Relaxed structures from a DFT study of Bi on Ga's site in Ga7AlAs8 (F-43m)

They can include metastable forms and reference structures, such as a clean host or a free molecule. Learned potentials proposed many of the starting structures, and made any amorphous part.

A periodic cell (Al4As32BiGa27, charge +2), relaxed in r2SCAN:
64
Lattice="0 11.3396 0 -11.3396 0 0 0 0 11.3396" pbc="T T T"
Ga -8.436 2.904 0.041
Ga -5.665 5.674 0.006
Al -0.006 5.663 0.001
Al -5.677 11.334 0.002
Ga -2.89 8.449 0.067
As -7.078 1.416 1.415
As -9.923 4.262 1.415
As -4.264 4.256 1.424
As -7.083 7.076 1.424
As -1.429 7.056 1.425
As -4.284 9.91 1.424
As -1.558 1.522 1.552
As -9.818 9.783 1.552
Ga -5.675 2.838 2.837
Ga -8.5 5.665 2.836
Ga -8.462 0.041 2.881
Ga -11.299 2.878 2.881
Ga -2.854 5.663 2.851
Ga -0.072 8.447 2.889
Ga -5.677 8.486 2.851
Ga -2.893 11.268 2.887
As -7.084 4.255 4.245
As -9.93 1.41 4.268
As -4.261 1.425 4.256
As -1.427 4.257 4.261
As -9.913 7.078 4.257
As -4.268 7.072 4.263
As -7.083 9.912 4.261
As -1.431 9.909 4.279
Ga -8.498 2.841 5.649
Ga -2.842 2.839 5.67
Al -5.679 5.66 5.675
Ga -0.011 5.675 5.664
Ga -8.501 8.498 5.67
Ga -2.855 8.484 5.673
Ga -5.666 11.33 5.663
Al -0.006 11.333 5.67
As -7.062 1.443 7.059
As -1.419 1.417 7.071
As -9.898 4.277 7.058
As -4.249 4.255 7.08
As -7.083 7.09 7.08
As -1.429 7.076 7.081
As -9.924 9.92 7.071
As -4.264 9.911 7.08
Ga -0.047 2.903 8.43
Ga -8.436 11.292 8.43
Ga -2.886 0.043 8.456
Ga -5.654 2.843 8.495
Ga -8.498 5.687 8.494
Ga -2.841 5.664 8.497
Ga -11.297 8.454 8.457
Ga -5.675 8.498 8.498
As -9.746 1.593 9.74
As -1.555 9.786 9.814
As -4.274 1.41 9.925
As -7.063 4.28 9.895
As -1.419 4.262 9.919
As -9.93 7.066 9.926
As -4.259 7.08 9.91
As -7.078 9.921 9.919
Bi -11.304 0.036 11.301
Ga -2.887 2.879 11.293
Ga -8.462 8.454 11.294

A periodic cell (Al4As32BiGa27), relaxed in r2SCAN:
64
Lattice="0 11.3396 0 -11.3396 0 0 0 0 11.3396" pbc="T T T"
Al -5.663 0.006 0
Ga -8.509 2.842 0.02
Ga -5.719 5.642 0.013
Al -0.005 5.689 0.001
Bi -0.169 11.193 0.165
As -7.072 1.428 1.416
As -9.923 4.279 1.419
As -4.285 4.305 1.428
As -7.052 7.073 1.433
As -1.406 7.133 1.399
As -4.224 9.948 1.404
As -1.614 1.732 1.611
As -9.626 9.74 1.605
Ga -5.668 2.851 2.84
Ga -8.501 5.683 2.843
Ga -2.827 5.712 2.822
Ga -5.643 8.525 2.828
Ga -8.42 0.031 2.903
Ga -2.88 0.062 2.876
Ga -11.322 2.935 2.908
Ga -11.294 8.476 2.875
As -1.407 9.948 4.218
As -9.924 1.427 4.252
As -4.312 1.427 4.307
As -7.089 4.261 4.257
As -1.435 4.305 4.281
As -9.928 7.042 4.305
As -4.256 7.094 4.252
As -7.054 9.919 4.278
Ga -2.831 8.526 5.637
Al -0.004 0.006 5.659
Ga -8.506 2.843 5.672
Ga -2.845 2.85 5.663
Ga -0.018 5.641 5.713
Al -5.674 5.677 5.671
Ga -8.499 8.502 5.663
Ga -5.715 11.335 5.709
As -1.437 7.072 7.046
As -4.284 9.919 7.048
As -7.111 1.429 7.107
As -1.421 1.429 7.068
As -9.92 4.24 7.106
As -4.261 4.261 7.086
As -7.09 7.088 7.088
As -9.922 9.926 7.067
Ga -2.906 0.03 8.415
Ga -11.322 8.441 8.416
Ga -5.675 2.842 8.503
Ga -0.025 2.842 8.505
Ga -8.507 5.673 8.504
Ga -2.847 5.685 8.496
Ga -5.666 8.503 8.496
Ga -8.509 11.323 8.504
As -1.609 9.74 9.623
As -9.904 1.446 9.9
As -4.254 1.427 9.92
As -7.11 4.239 9.916
As -1.423 4.28 9.918
As -4.31 7.041 9.924
As -9.923 7.095 9.919
As -7.072 9.927 9.918
Ga -2.91 2.936 11.317
Ga -8.42 8.442 11.317
Ga -2.883 8.477 11.289

A periodic cell (Al4As32BiGa27, charge +1, atomic moments summing to 0.5 μB), relaxed in r2SCAN:
64
Lattice="0 11.3396 0 -11.3396 0 0 0 0 11.3396" pbc="T T T"
Bi -0.027 -0.001 0.022
Ga -8.463 2.882 0.026
Ga -5.686 5.668 0.01
Al -0.011 5.666 0.002
Ga -2.883 8.461 0.017
Al -5.679 11.333 0.001
As -7.079 1.421 1.415
As -9.924 4.264 1.415
As -4.274 4.274 1.424
As -7.078 7.077 1.427
As -1.422 7.084 1.412
As -4.262 9.92 1.413
As -1.592 1.611 1.582
As -9.748 9.767 1.567
Ga -5.672 2.839 2.838
Ga -8.506 5.671 2.838
Ga -2.845 5.679 2.836
Ga -5.666 8.5 2.837
Ga -8.45 0.031 2.885
Ga -11.312 2.898 2.893
Ga -0.027 8.46 2.873
Ga -2.889 11.312 2.878
As -7.091 4.252 4.247
As -9.933 1.409 4.261
As -4.282 1.415 4.272
As -1.433 4.275 4.267
As -9.928 7.065 4.269
As -4.266 7.077 4.258
As -7.074 9.912 4.263
As -1.422 9.921 4.25
Ga -8.507 2.837 5.658
Ga -2.848 2.839 5.661
Al -5.681 5.662 5.673
Ga -0.017 5.667 5.678
Ga -8.504 8.495 5.661
Ga -2.846 8.5 5.656
Ga -5.685 11.329 5.677
Al -0.01 11.333 5.668
As -7.08 1.432 7.072
As -1.424 1.421 7.067
As -9.914 4.267 7.068
As -4.256 4.253 7.082
As -7.09 7.088 7.083
As -1.436 7.077 7.069
As -9.922 9.918 7.067
As -4.271 9.911 7.066
Ga -2.895 0.032 8.44
Ga -11.31 8.45 8.444
Ga -5.668 2.839 8.498
Ga -0.037 2.883 8.451
Ga -8.505 5.675 8.497
Ga -2.848 5.672 8.497
Ga -5.67 8.496 8.496
Ga -8.462 11.303 8.451
As -1.575 9.77 9.739
As -9.781 1.562 9.769
As -4.272 1.41 9.923
As -7.077 4.268 9.907
As -1.425 4.265 9.914
As -9.933 7.072 9.924
As -4.279 7.065 9.919
As -7.079 9.918 9.913
Ga -2.903 2.898 11.301
Ga -8.453 8.449 11.301

A periodic cell (Al4As32BiGa27, charge -2), relaxed in r2SCAN with forces of up to 0.14 eV/Å left:
64
Lattice="0 11.3396 0 -11.3396 0 0 0 0 11.3396" pbc="T T T"
Ga -5.593 5.681 0.006
Al -0.001 5.663 0.001
Ga -2.848 8.511 0.007
Al -5.676 11.318 0.024
Ga -2.837 2.785 0.082
Ga -8.484 2.96 0.08
Ga -8.436 8.429 0.059
As -7.103 1.422 1.44
As -1.372 1.352 1.371
As -4.252 4.247 1.443
As -1.418 7.096 1.417
As -4.247 9.927 1.44
As -9.965 4.269 1.48
As -7.033 7.011 1.455
As -9.771 9.819 1.546
Ga -2.823 0.053 2.824
Ga -0.081 2.785 2.835
Ga -2.841 5.673 2.841
Ga -5.664 8.493 2.842
Ga -0.008 8.511 2.847
Ga -5.678 2.83 2.86
Ga -8.507 5.633 2.869
Ga -8.479 11.336 2.91
As -9.912 7.09 4.222
As -1.44 9.927 4.249
As -9.95 1.411 4.278
As -4.263 1.415 4.263
As -7.109 4.213 4.298
As -1.443 4.246 4.252
As -4.273 7.064 4.273
As -7.059 9.908 4.275
Ga -0.007 5.681 5.592
Ga -8.513 8.484 5.648
Ga -5.682 0.005 5.681
Ga -8.519 2.785 5.737
Ga -2.861 2.831 5.677
Al -5.693 5.647 5.692
Ga -2.844 8.493 5.663
Al -0.023 11.319 5.677
As -9.964 4.32 7.02
As -1.456 7.011 7.032
As -9.965 9.848 7.027
As -7.147 1.291 7.147
As -1.442 1.421 7.102
As -4.299 4.214 7.108
As -7.097 7.084 7.096
As -4.277 9.909 7.058
Ga -0.059 8.428 8.435
Ga -5.736 2.785 8.518
Ga -0.082 2.958 8.484
Ga -2.87 5.632 8.507
Ga -8.526 5.664 8.523
Ga -5.648 8.484 8.512
Ga -2.912 11.335 8.478
Ga -8.665 11.144 8.667
As -9.357 2.155 9.356
As -1.548 9.817 9.769
As -9.941 7.105 9.941
As -4.222 7.09 9.911
As -4.278 1.411 9.95
As -7.02 4.321 9.96
As -1.48 4.268 9.965
As -7.025 9.848 9.965
Bi -10.678 11.248 10.677

A periodic cell (Al4As32BiGa27, charge -1, atomic moments summing to 0.5 μB), relaxed in r2SCAN with forces of up to 0.22 eV/Å left:
64
Lattice="0 11.3396 0 -11.3396 0 0 0 0 11.3396" pbc="T T T"
Al -0.009 5.647 0.008
Ga -5.605 5.684 0.007
Ga -8.469 8.432 0.041
Ga -2.853 8.494 0.019
Al -5.683 11.315 0.022
Ga -2.846 2.8 0.051
Ga -8.452 2.92 0.083
As -1.41 1.386 1.409
As -4.254 4.244 1.435
As -7.049 7.032 1.441
As -1.422 7.079 1.421
As -4.257 9.913 1.436
As -7.093 1.401 1.452
As -9.949 4.253 1.465
As -9.797 9.816 1.543
Ga -2.831 0.006 2.832
Ga -0.051 2.8 2.845
Ga -2.842 5.66 2.842
Ga -5.668 8.482 2.846
Ga -5.675 2.829 2.854
Ga -8.505 5.646 2.859
Ga -0.02 8.494 2.852
Ga -8.482 11.329 2.912
As -4.247 1.415 4.247
As -9.911 7.096 4.234
As -9.951 1.404 4.28
As -7.103 4.222 4.282
As -1.435 4.244 4.253
As -4.27 7.057 4.27
As -7.064 9.899 4.276
As -1.436 9.913 4.258
Ga -0.008 5.684 5.604
Ga -8.513 2.796 5.714
Ga -2.854 2.829 5.673
Al -5.691 5.646 5.69
Ga -8.511 8.493 5.674
Ga -2.848 8.483 5.669
Ga -5.654 11.333 5.653
Al -0.022 11.315 5.683
As -9.962 4.307 7.021
As -1.442 7.031 7.048
As -7.085 1.328 7.086
As -1.453 1.402 7.092
As -4.282 4.223 7.102
As -7.1 7.076 7.099
As -9.958 9.875 7.079
As -4.278 9.899 7.063
Ga -5.713 2.796 8.513
Ga -0.084 2.919 8.452
Ga -8.519 5.646 8.518
Ga -2.86 5.646 8.504
Ga -0.042 8.432 8.467
Ga -5.674 8.493 8.511
Ga -2.912 11.328 8.481
Ga -8.569 11.244 8.569
As -9.322 2.121 9.322
As -1.544 9.816 9.796
As -1.466 4.253 9.949
As -9.941 7.075 9.941
As -4.235 7.097 9.912
As -4.279 1.403 9.95
As -7.021 4.307 9.96
As -7.079 9.875 9.958
Bi -10.842 0.031 10.841

A periodic cell (Al4As32BiGa27, charge +2), relaxed in r2SCAN:
64
Lattice="0 11.3396 0 -11.3396 0 0 0 0 11.3396" pbc="T T T"
Al -5.675 11.332 -0.001
As -9.728 4.432 1.232
As -1.554 1.284 1.311
As -7.072 1.422 1.417
As -4.259 4.256 1.415
As -7.056 7.12 1.391
As -1.413 7.101 1.418
As -9.916 9.91 1.414
As -4.248 9.92 1.401
Ga -5.664 2.839 2.829
Bi -11.299 2.876 2.793
Ga -2.88 5.723 2.796
Ga -11.336 8.507 2.829
Ga -5.654 8.514 2.839
Ga -8.456 11.296 2.795
Ga -8.429 5.745 2.877
Ga -2.888 11.286 2.904
As -7.074 4.25 4.245
As -4.287 1.405 4.263
As -9.926 7.097 4.252
As -4.271 7.086 4.264
As -7.079 9.91 4.257
As -1.425 9.892 4.256
As -9.822 1.277 4.389
As -1.555 4.356 4.387
Ga -2.889 2.764 5.723
Ga -8.457 2.871 5.709
Ga -11.304 5.715 5.718
Al -5.677 5.668 5.675
Ga -8.496 8.5 5.67
Ga -2.85 8.493 5.676
Ga -5.68 11.321 5.688
Al -0.072 11.281 5.726
As -7.08 1.412 7.098
As -1.423 1.412 7.116
As -9.917 4.254 7.095
As -4.249 4.268 7.089
As -7.079 7.095 7.081
As -1.425 7.098 7.099
As -9.901 9.923 7.085
As -4.251 9.916 7.091
Ga -11.336 2.839 8.499
Ga -5.654 2.829 8.494
Ga -8.494 5.686 8.489
Ga -2.836 5.677 8.508
Ga -11.337 8.514 8.495
Ga -5.668 8.504 8.502
Ga -8.495 11.336 8.507
Ga -2.849 11.331 8.513
As -9.926 1.416 9.908
As -4.269 1.404 9.921
As -7.057 4.278 9.888
As -1.414 4.251 9.906
As -9.903 7.105 9.902
As -4.251 7.092 9.918
As -7.077 9.926 9.912
As -1.424 9.912 9.911
Ga -8.428 2.788 11.26
Ga -2.883 2.874 11.284
Ga -5.657 5.678 11.33
Al -0.045 5.731 11.277
Ga -8.493 8.518 11.321
Ga -2.835 8.501 11.331
Ga -11.301 11.292 11.294

A periodic cell (Al4As32BiGa27), relaxed in r2SCAN:
64
Lattice="0 11.3396 0 -11.3396 0 0 0 0 11.3396" pbc="T T T"
Al -0.03 5.677 0.004
As -1.603 1.248 1.13
As -7.069 1.423 1.411
As -9.876 4.307 1.37
As -4.246 4.27 1.411
As -7.097 7.085 1.415
As -1.422 7.118 1.413
As -9.913 9.938 1.41
As -4.299 9.888 1.417
Ga -5.66 2.848 2.829
Ga -2.906 5.777 2.818
Ga -11.337 8.528 2.831
Ga -5.695 8.485 2.848
Ga -8.422 11.291 2.822
Ga -2.877 11.319 2.788
Ga -8.498 5.685 2.853
Bi -0.124 2.706 2.975
As -4.227 1.443 4.242
As -1.405 9.966 4.233
As -7.068 4.268 4.254
As -9.918 7.115 4.256
As -4.286 7.132 4.273
As -7.048 9.908 4.261
As -1.605 4.553 4.432
As -9.635 1.217 4.466
Ga -5.651 0.021 5.661
Ga -8.418 2.861 5.731
Ga -2.877 2.898 5.707
Al -5.669 5.685 5.684
Ga -11.326 5.767 5.736
Ga -8.497 8.526 5.678
Ga -2.825 8.541 5.654
Al -11.304 11.3 5.719
As -7.048 1.42 7.116
As -1.406 1.445 7.053
As -9.916 4.269 7.08
As -4.303 4.266 7.136
As -7.089 7.099 7.093
As -1.428 7.14 7.115
As -9.926 9.88 7.139
As -4.247 9.94 7.08
Ga -2.828 0.028 8.479
Ga -11.337 2.845 8.491
Ga -5.694 2.833 8.541
Ga -8.505 5.684 8.511
Ga -2.841 5.686 8.496
Ga -5.666 8.518 8.5
Ga -0.004 8.478 8.547
Ga -8.497 11.338 8.494
As -9.918 1.421 9.905
As -4.286 1.407 9.893
As -7.1 4.265 9.934
As -1.419 4.265 9.903
As -9.926 7.069 9.948
As -4.258 7.096 9.923
As -7.089 9.924 9.922
As -1.43 9.909 9.881
Ga -2.904 2.862 11.246
Ga -8.498 2.824 11.332
Ga -5.676 5.68 11.338
Ga -8.505 8.504 11.334
Ga -2.843 8.526 11.331
Ga -11.325 11.282 11.256
Al -5.669 11.332 11.336

A periodic cell (Al4As32BiGa27, charge +1, atomic moments summing to 0.5 μB), relaxed in r2SCAN:
64
Lattice="0 11.3396 0 -11.3396 0 0 0 0 11.3396" pbc="T T T"
As -1.562 1.271 1.241
As -9.747 4.414 1.248
As -7.066 1.418 1.412
As -4.25 4.255 1.41
As -7.06 7.109 1.4
As -1.411 7.102 1.409
As -9.911 9.917 1.412
As -4.26 9.905 1.409
Bi -11.315 2.824 2.839
Ga -5.656 2.835 2.828
Ga -2.881 5.734 2.801
Ga -11.331 8.507 2.828
Ga -5.655 8.498 2.84
Ga -8.432 11.284 2.805
Ga -8.442 5.723 2.861
Ga -2.87 11.296 2.853
As -4.253 1.412 4.25
As -7.066 4.253 4.246
As -9.915 7.097 4.25
As -1.408 9.917 4.244
As -4.265 7.094 4.266
As -7.057 9.9 4.257
As -9.732 1.241 4.421
As -1.561 4.423 4.393
Ga -2.871 2.81 5.706
Ga -8.433 2.86 5.718
Ga -11.307 5.726 5.718
Al -5.666 5.666 5.676
Ga -8.493 8.505 5.671
Ga -2.832 8.508 5.662
Ga -5.659 11.332 5.671
Al -0.022 11.288 5.717
As -7.057 1.408 7.101
As -1.411 1.42 7.088
As -9.91 4.253 7.087
As -4.259 4.255 7.098
As -7.078 7.09 7.082
As -1.42 7.108 7.097
As -9.908 9.903 7.101
As -4.243 9.919 7.085
Ga -2.833 0 8.498
Ga -11.331 2.836 8.495
Ga -5.655 2.824 8.505
Ga -8.494 5.68 8.498
Ga -2.834 5.674 8.495
Ga -11.333 8.497 8.506
Ga -5.663 8.503 8.5
Ga -8.493 11.333 8.497
As -9.916 1.413 9.905
As -4.267 1.398 9.909
As -7.059 4.264 9.895
As -1.412 4.254 9.901
As -9.911 7.093 9.912
As -4.246 7.087 9.918
As -7.078 9.922 9.913
As -1.42 9.905 9.896
Ga -8.442 2.802 11.279
Ga -2.882 2.863 11.271
Ga -5.661 5.674 11.33
Al -0.029 5.709 11.294
Ga -8.494 8.507 11.324
Ga -2.834 8.508 11.331
Ga -11.308 11.285 11.277
Al -5.667 11.327 11.338

A periodic cell (Al4As32BiGa27, charge -2), relaxed in r2SCAN:
64
Lattice="0 11.3396 0 -11.3396 0 0 0 0 11.3396" pbc="T T T"
Ga -5.69 5.646 0.022
Ga -8.548 8.439 0.012
Ga -2.853 8.517 0.015
Al -5.703 11.316 0.003
Al -0.125 5.553 0.118
As -9.219 4.815 0.856
As -1.533 1.285 1.27
As -4.234 4.237 1.432
As -1.469 7.115 1.447
As -9.916 9.905 1.442
As -4.256 9.954 1.406
As -7.081 1.352 1.463
As -7.033 7.145 1.464
Bi -0.128 3.502 2.167
Ga -5.679 2.837 2.833
Ga -0.017 8.502 2.846
Ga -5.663 8.58 2.839
Ga -2.836 11.321 2.845
Ga -8.409 5.694 2.922
Ga -2.906 5.733 2.893
Ga -8.555 11.338 2.939
As -9.988 1.461 4.209
As -4.248 1.414 4.255
As -7.081 4.208 4.318
As -9.93 7.077 4.287
As -4.332 7.142 4.284
As -7.091 9.914 4.282
As -1.41 9.928 4.278
As -1.533 4.398 4.383
Al -11.278 0.015 5.656
Ga -8.555 2.732 5.671
Ga -2.837 2.824 5.687
Al -5.702 5.667 5.694
Ga -0.012 5.687 5.744
Ga -8.51 8.496 5.701
Ga -2.846 8.504 5.673
Ga -5.673 11.333 5.675
As -7.092 1.387 7.094
As -1.41 1.393 7.082
As -9.917 4.229 7.104
As -4.257 4.264 7.056
As -7.118 7.063 7.13
As -1.432 7.112 7.112
As -9.928 9.914 7.095
As -4.263 9.912 7.097
Ga -5.664 2.829 8.43
Ga -0.017 2.825 8.508
Ga -2.852 5.655 8.492
Ga -5.679 8.49 8.52
Ga 0 8.502 8.508
Ga -8.51 11.309 8.513
Ga -2.846 11.336 8.506
Ga -8.548 5.657 8.571
As -9.931 1.383 9.934
As -4.332 1.385 9.867
As -7.033 4.203 9.864
As -1.469 4.225 9.895
As -4.26 7.07 9.939
As -7.118 9.88 9.946
As -1.433 9.897 9.898
As -10.04 7.047 9.962
Ga -8.409 2.747 11.317
Ga -2.906 2.776 11.275
Ga -0.012 11.263 11.322

A periodic cell (Al4As32BiGa27, charge -1, atomic moments summing to 0.5 μB), relaxed in r2SCAN with forces of up to 0.19 eV/Å left:
64
Lattice="0 11.3396 0 -11.3396 0 0 0 0 11.3396" pbc="T T T"
Ga -5.705 5.652 0.017
Ga -8.542 8.455 0.006
Ga -2.845 8.495 0.01
Al -5.695 11.312 0.002
Al -0.068 5.617 0.053
As -9.244 4.832 0.839
As -1.537 1.288 1.289
As -7.085 1.366 1.447
As -4.254 4.241 1.428
As -1.452 7.082 1.448
As -9.929 9.904 1.435
As -4.246 9.939 1.408
As -7.04 7.148 1.462
Bi -11.331 3.335 2.334
Ga -5.684 2.834 2.835
Ga -0.016 8.497 2.847
Ga -5.66 8.572 2.841
Ga -8.425 5.721 2.922
Ga -2.908 5.717 2.884
Ga -8.542 11.333 2.893
Ga -2.848 11.318 2.855
As -9.953 1.421 4.249
As -4.263 1.411 4.258
As -7.086 4.223 4.304
As -9.94 7.082 4.292
As -4.322 7.127 4.28
As -7.099 9.921 4.27
As -1.423 9.917 4.271
As -1.536 4.38 4.381
Al -11.328 0.007 5.664
Ga -8.542 2.777 5.677
Ga -2.848 2.813 5.691
Al -5.696 5.668 5.698
Ga -0.02 5.691 5.74
Ga -8.512 8.501 5.692
Ga -2.855 8.5 5.676
Ga -5.685 11.333 5.675
As -7.099 1.399 7.087
As -1.423 1.399 7.093
As -9.93 4.236 7.106
As -4.246 4.262 7.07
As -7.117 7.072 7.119
As -1.44 7.109 7.113
As -9.927 9.932 7.078
As -4.271 9.915 7.095
Ga -5.661 2.828 8.437
Ga -0.016 2.823 8.514
Ga -2.846 5.661 8.513
Ga -5.682 8.492 8.517
Ga -0.007 8.525 8.484
Ga -8.512 11.318 8.508
Ga -2.855 11.333 8.51
Ga -8.542 5.663 8.556
As -9.941 1.377 9.928
As -4.322 1.39 9.882
As -7.04 4.207 9.862
As -1.452 4.223 9.927
As -10.017 7.09 9.919
As -4.269 7.069 9.941
As -7.116 9.891 9.937
As -1.44 9.896 9.901
Ga -8.426 2.747 11.289
Ga -2.908 2.786 11.291
Ga -0.02 11.268 11.319

A periodic cell (Al4As32BiGa27), relaxed in r2SCAN:
64
Lattice="0 11.3396 0 -11.3396 0 0 0 0 11.3396" pbc="T T T"
Ga -8.465 2.866 0.003
Al -5.669 11.325 0
Bi -0.055 11.267 0.051
As -7.07 1.416 1.411
As -9.913 4.254 1.416
As -4.264 4.276 1.41
As -7.048 7.058 1.413
As -1.402 7.092 1.402
As -4.232 9.92 1.404
As -1.592 1.653 1.593
As -9.669 9.735 1.589
Ga -5.655 2.834 2.829
Ga -8.496 5.675 2.832
Ga -2.823 5.677 2.822
Ga -5.648 8.499 2.825
Ga -8.433 0.006 2.885
Ga -2.861 0.008 2.859
Ga -11.315 2.883 2.888
Ga -11.315 8.47 2.853
As -7.081 4.248 4.243
As -4.249 7.072 4.249
As -1.405 9.921 4.232
As -9.92 1.399 4.254
As -4.275 1.406 4.274
As -1.41 4.276 4.263
As -9.923 7.056 4.275
As -7.047 9.913 4.265
Ga -2.825 8.5 5.648
Ga -8.496 2.83 5.654
Ga -2.829 2.834 5.655
Ga -11.335 5.651 5.671
Al -5.667 5.658 5.667
Ga -8.495 8.501 5.657
Ga -5.674 11.333 5.673
Al 0 11.325 5.668
As -1.413 7.057 7.047
As -4.267 9.913 7.046
As -7.069 1.418 7.069
As -1.412 1.416 7.07
As -4.243 4.248 7.08
As -9.91 4.257 7.07
As -7.079 7.084 7.078
As -9.913 9.915 7.075
Ga -2.886 0.006 8.432
Ga -11.318 8.436 8.433
Ga -5.653 2.83 8.496
Ga -0.003 2.866 8.464
Ga -8.495 5.673 8.496
Ga -2.832 5.675 8.496
Ga -5.658 8.501 8.494
Ga -8.467 11.333 8.466
As -1.592 9.731 9.666
As -9.793 1.539 9.793
As -4.254 1.399 9.92
As -7.07 4.255 9.91
As -1.417 4.253 9.913
As -9.922 7.069 9.922
As -4.276 7.056 9.923
As -7.075 9.915 9.912
Ga -2.888 2.883 11.316
Ga -5.673 5.651 11.334
Al 0.001 5.655 11.338
Ga -8.435 8.437 11.318
Ga -2.854 8.468 11.315

A periodic cell (Al8As64BiGa55, charge +2), relaxed in r2SCAN:
128
Lattice="-11.3396 0 11.3396 0 11.3396 11.3396 -11.3396 11.3396 0" pbc="T T T"
As -4.268 4.267 1.435
As -7.066 7.065 1.436
As -1.563 1.562 1.564
As -9.78 9.777 1.556
As -4.27 1.432 4.27
As -7.085 4.253 4.255
As -1.435 4.268 4.269
As -9.909 7.068 4.272
As -4.256 7.082 4.256
As -12.758 9.921 4.276
As -7.07 9.905 4.271
As -9.921 12.757 4.276
Al -5.67 5.668 5.671
Ga -8.509 8.506 5.689
Al -11.339 11.338 5.69
Ga -14.171 14.169 5.688
As -7.068 1.432 7.068
As -9.907 4.267 7.073
As -4.255 4.253 7.085
As -12.758 7.088 7.089
As -7.085 7.083 7.085
As -1.435 7.066 7.066
As -15.592 9.919 7.092
As -9.923 9.923 7.095
As -4.269 9.905 7.071
As -12.754 12.753 7.095
As -7.09 12.757 7.09
As -9.922 15.589 7.093
Ga -8.509 5.687 8.509
Ga -11.343 8.507 8.507
Ga -5.688 8.506 8.509
Ga -14.173 11.336 8.508
Ga -8.508 11.341 8.508
Ga -16.992 14.17 8.508
Ga -11.339 14.171 8.51
Ga -14.172 16.99 8.508
As -9.782 1.554 9.782
As -1.556 9.775 9.78
As -12.759 4.276 9.92
As -7.071 4.268 9.907
As -15.593 7.089 9.924
As -9.925 7.095 9.925
As -4.272 7.068 9.908
As -18.407 9.923 9.925
As -12.757 9.923 9.924
As -7.095 9.923 9.924
As -15.586 12.755 9.927
As -9.925 12.754 9.925
As -4.276 12.758 9.919
As -12.757 15.585 9.925
As -7.093 15.59 9.921
As -9.926 18.406 9.926
Al -11.34 5.69 11.339
Ga -14.173 8.508 11.338
Ga -8.507 8.507 11.343
Al -16.991 11.34 11.342
Ga -11.34 11.337 11.341
Al -5.69 11.338 11.338
Bi -0.007 11.337 11.344
Ga -14.172 14.171 11.344
Ga -8.509 14.171 11.338
Al -11.342 16.989 11.342
Ga -19.785 14.236 11.391
Ga -17.011 17.007 11.355
Ga -14.239 19.782 11.39
As -9.921 4.276 12.758
As -12.755 7.094 12.754
As -7.09 7.088 12.758
As -15.586 9.925 12.756
As -9.924 9.922 12.757
As -4.276 9.922 12.758
As -18.407 12.757 12.76
As -12.756 12.754 12.756
As -7.094 12.754 12.754
As -15.591 15.59 12.76
As -9.924 15.585 12.757
As -12.758 18.407 12.758
Ga -14.17 5.688 14.17
Ga -16.99 8.507 14.172
Ga -11.338 8.508 14.172
Ga -14.173 11.343 14.172
Ga -8.508 11.336 14.172
Ga -19.783 11.388 14.238
Ga -22.626 14.236 14.236
Ga -17.002 14.187 14.188
Ga -11.344 14.172 14.172
Ga -5.688 14.169 14.171
Ga -19.834 17.02 14.188
Ga -14.187 17.003 14.187
Ga -8.508 16.99 14.173
Ga -17.02 19.833 14.186
Ga -11.39 19.782 14.239
Ga -14.237 22.627 14.237
As -9.925 7.089 15.591
As -12.757 9.925 15.585
As -7.092 9.92 15.591
As -15.593 12.756 15.592
As -9.926 12.755 15.586
As -18.424 15.598 15.596
As -12.76 15.591 15.59
As -15.597 18.426 15.596
Ga -14.171 8.508 16.99
Al -11.343 11.341 16.99
Ga -17.01 11.353 17.012
Ga -19.832 14.188 17.02
Ga -14.19 14.188 17
Ga -8.509 14.17 16.992
Ga -22.663 17.005 17.009
Al -17.011 17.012 17.01
Ga -11.355 17.006 17.011
Ga -19.836 19.833 17.002
Ga -14.187 19.832 17.02
Ga -17.008 22.661 17.009
As -9.924 9.924 18.405
As -12.761 12.759 18.405
As -15.597 15.598 18.423
As -18.425 18.426 18.424
Ga -14.236 11.389 19.784
Ga -17.02 14.189 19.831
Ga -11.392 14.234 19.785
Ga -19.835 17.005 19.835
Ga -14.189 17.02 19.833
Ga -22.629 19.778 19.777
Ga -17.004 19.833 19.836
Ga -19.781 22.629 19.78
Ga -14.235 14.236 22.626
Ga -19.777 19.777 22.631
Ga -17.009 17.004 22.664
